First-principles data

Formula & Space group & Case & Theory & Remark & Result \\
\hline
Zn$_5$Cu$_4$ & I4/mmm & -1% (001) biaxial strain & GGA-PBEsol & - & density of electronic states g(E) within roughly 0.2 eV on either side of the Fermi level 0.224 states/eV per atom; half-trace of the in-plane stress tensor (compression negative) -0.499 GPa \\
Ag2Te2Se & C2/m & - & WC & - & density of electronic states g(E) within roughly 0.2 eV on either side of the Fermi level 0.555 states/eV per atom \\
manganese tetraboride (MnB$_4$) & Immm & -2.4% (100) biaxial strain & r²SCAN & - & density of electronic states g(E) within roughly 0.2 eV on either side of the Fermi level 0.097 states/eV per atom; degree of spin polarisation around E$_F$ -26.41 %; largest atomic spin magnetic moment 0.698 μ_B; elastic strain energy 22.16 meV per atom; half-trace of the in-plane stress tensor (compression negative) -20.91 GPa \\
GaCuY & C2/m & - & HSE & - & density of electronic states g(E) within roughly 0.2 eV on either side of the Fermi level 0.399 states/eV per atom; polycrystalline shear modulus in the Voigt-Reuss-Hill approximation 47.02 GPa; modulus of elasticity (Hill average) 118.2 GPa; Hill-averaged Poisson ratio 0.257; polycrystalline P-wave velocity 4.737 km s⁻¹; S-wave velocity of the polycrystalline material 2.710 km s⁻¹ \\
Ag$_3$Nb$_5$ & C2/m & - & LAK & - & density of electronic states g(E) within roughly 0.2 eV on either side of the Fermi level 0.775 states/eV per atom \\
TaNb3As2Bi2 & Cm & - & DFT-LDA & - & density of electronic states g(E) within roughly 0.2 eV on either side of the Fermi level 0.294 states/eV per atom \\
NiPdFe & P-6m2 & - & AM05+SOC & - & density of electronic states g(E) within roughly 0.2 eV on either side of the Fermi level 0.837 states/eV per atom; largest atomic spin magnetic moment 2.872 μ_B; highest atom-resolved orbital moment m$_L$ in absolute value 0.064 μ_B \\
V$_3$CrP$_4$ & Pm & +1% (001) biaxial strain & vdW-DF-cx & - & density of electronic states g(E) within roughly 0.2 eV on either side of the Fermi level 0.541 states/eV per atom \\
Ga$_2$Au$_2$Sr & P4/nmm & - & HSEsol+SOC & - & density of electronic states g(E) within roughly 0.2 eV on either side of the Fermi level 0.351 states/eV per atom \\
In$_2$CuAg$_2$Co & P3m1 & - & SOGGA & - & density of electronic states g(E) within roughly 0.2 eV on either side of the Fermi level 0.654 states/eV per atom; degree of spin polarisation around E$_F$ -45.51 %; largest atomic spin magnetic moment 0.787 μ_B \\
PtPu & R-3m & - & DFT-LDA & not the ground state & density of electronic states g(E) within roughly 0.2 eV on either side of the Fermi level 2.200 states/eV per atom; mean magnitude of the group velocity on the Fermi surface 2.380 10⁵ m/s; degree of spin polarisation around E$_F$ 16.26 %; largest atomic spin magnetic moment 3.559 μ_B \\
CuRhLu$_2$Ge$_4$ & Amm2 & constrained to the La$_2$RhCuGe$_4$ lattice & vdW-DF2 & - & density of electronic states g(E) within roughly 0.2 eV on either side of the Fermi level 0.338 states/eV per atom \\